Simulation summary

| crystal | space group | case | theory | remark | result |
|---|---|---|---|---|---|
| InAl3BN5 | Cm | - | HSE | - | formation energy per atom -0.96 eV per atom |
| Co3Pt7 | No. 12 | - | r²SCAN | - | computed energy gap 0.00 eV |
| PdIn2 | I4/mcm | - | HSE12s | doubtful | near-Fermi-level density of states (DOS, window half-width ≈ 0.2 eV) 0.330 states/eV per atom |
| MgMn2SSe2 | Imm2 | on the lattice of MgZn2SSe2 | PBEsol+DMFT | - | largest persistent d-electron local moment in the paramagnet 4.785 μ_B; largest instantaneous d-shell magnetic moment 4.807 μ_B |
| K2MgCoH6 | No. 164 | - | GGA-PBEsol | - | atomic volume 13.7 Å³/atom |
| CuInSn2O6 | No. 146 | uniaxially strained by -1% along [11-20] | OFR2 | doubtful: the average over energy may be far from the value at the Fermi level itself, and can even change the other way | near-Fermi-level density of states (DOS, window half-width ≈ 0.2 eV) 0.701 states/eV per atom |
| Sc5Sb4S | No. 139 | - | PET-OMat-S (machine-learned potential) | - | atomic volume 24.1 Å³/atom |
| Sb3AsS3 | No. 166 | - | rev-vdW-DF2 | - | near-Fermi-level density of states (DOS, window half-width ≈ 0.4 eV) 0.118 states/eV per atom |
| ordered Cd0.2Hg0.6Mg0.2Se | No. 44 | 3 GPa | HSE | - | reflectivity R(λ = 589 nm) 23.46 %; refractive index at 589 nm 2.797; refractive index at 193 nm 2.336; imaginary refractive index (193 nm) 1.505 |
| Sr2ErPt4Si3 | No. 115 | - | GGA-PBEsol | - | crystallographic density Dx 10.26 g/cc; average nearest-neighbor distance 2.642 Å; a 4.298 Å; lattice constant c 10.57 Å; mean first-shell distance ⟨R⟩ for the Si site 2.645 Å |
| Mn2FeAl3 | No. 123 | - | r²SCAN | - | near-Fermi-level density of states (DOS, window half-width ≈ 0.4 eV) 0.602 states/eV per atom; spin polarization near EF -5.21 %; maximum local spin moment 2.378 μ_B |
| BaCu4Se3 | Cmcm | -1.5% biaxial strain in the (100) plane | SevenNet-0 (machine-learned potential) | - | total energy per atom referenced to zero strain 2.130 meV atom⁻¹; average in-plane normal stress (+ tensile, − compressive) -1.133 GPa |